We ran DFT (r2SCAN) on C-site Co (Co_C) in 4H-silicon carbide (4H structure, cobalt shifted off the quasicubic carbon site to an interstitial-like position next to the vacancy, charge state +1) and found that its Co–Si distance (4th nearest Si among the neighbors of Co and of its original site) is 2.99 Å and its radial force constant for the 4th shortest Co–Si contact (counting Si atoms neighbouring Co or its unrelaxed site) is -3.2 eV/Å². We ran DFT (r2SCAN) on Co at a substitutional site (Co_Si) in diamond cubic silicon (net charge +1 e) and found that its nearest-neighbor Co–Si distance (4 Si atoms) is 2.25 Å and its k_stretch(Co–Si) for the 4 nearest Si atoms is 7.4 eV/Å².